Calculated properties

With PET-OMAD-S (machine-learned potential), we obtain for tetragonal Y<sub>3</sub>CuAg<sub>2</sub> (space group P4/mmm, tetragonal) a compression modulus of 70 GPa.
Calculations on the v<sub>P</sub> (q = 0) defect in hexagonal NaBeP (space group P6<sub>3</sub>/mmc, hexagonal) (54-atom simulation cell, with respect to the elemental phases) with DFT-r2SCAN yield a defect formation energy of 5.09 eV.
With DFT-r2SCAN, we obtain for the (100) surface of Ti2Pt2In (space group P4/mbm) (3.7 Å film) a surface energy σ of 1.84 J/m2.
Calculations on Nb substituting for Sc in Sc2CoAl8 (space group P4/mmm) (1 in 8) with DFT-r2SCAN yield a cell parameter a of 4.083 Å, a lattice parameter c of 10.70 Å, an average distance from the impurity site to the 12 nearest atoms of 2.863 Å and a ΔV/V (per-atom volumes) of -0.884 %.
Calculations on the Te<sub>Se</sub> defect in 2H-niobium diselenide (on 1 of 16 sublattice sites) with optB88-vdW (remark: doubtful: the cells may differ in a second way, such as a distortion that only some of them made, so their differences needn't come from the stated change) yield a DOS within ~0.4 eV of E<sub>F</sub> of 0.714 states/eV per atom.
With BEEF-vdW, we obtain for LaScCu2Ni2 (space group P-3m1) a DOS within ~0.4 eV of E<sub>F</sub> of 0.676 states/eV per atom and a LaScCu<sub>4</sub>–LaScNi<sub>4</sub> mixing energy (P6/mmm endmembers as reference) of -12.91 meV per atom.
With HSEsol, we obtain for the (100) tetragonal ScPd<sub>2</sub>Cu surface (space group I4/mmm, tetragonal) (8.0 Å thick film) (remark: doubtful) a DOS within ~0.2 eV of E<sub>F</sub> of 0.370 states/eV per atom.
With PET-OMat-S (machine-learned potential), we obtain for rhombohedral LaZnAsN (space group R3m, rhombohedral) a minimum optical phonon frequency ω<sub>min</sub> at the Γ point (imaginary modes negative) of 77.91 cm⁻¹.
With DFT-PBEsol, we obtain for a neutral Te-on-Fe antisite in TiFeTe (space group F-43m) (48-atom cell, from the pure elements) a defect formation energy of 7.14 eV.
With optB88-vdW, we obtain for tetragonal Pd<sub>9</sub>CuIn<sub>2</sub> (space group P4/mmm, tetragonal) a DOS within ~0.4 eV of E<sub>F</sub> of 0.833 states/eV per atom.
With DFT-r2SCAN, we obtain for tetragonal WMo<sub>2</sub>Ga (space group P4<sub>2</sub>/mmc, tetragonal) a DOS within ~0.4 eV of E<sub>F</sub> of 0.400 states/eV per atom, a Hill shear modulus of 134.3 GPa, an E<sub>VRH</sub> of 342.6 GPa, a c<sub>11</sub> of 474.9 GPa, a c<sub>12</sub> of 150.8 GPa and a c<sub>13</sub> of 135.4 GPa.
With DFT-r2SCAN, we obtain for the v<sub>Si</sub> (q = 0) defect (site 1 of 3) in rhombohedral TiSi<sub>5</sub>C<sub>6</sub> (space group R3, rhombohedral) (supercell size: 48 atoms) a computed largest energy gap near the Fermi level of 0.823 eV and a computed highest occupied to lowest unoccupied eigenvalue gap of 0.823 eV.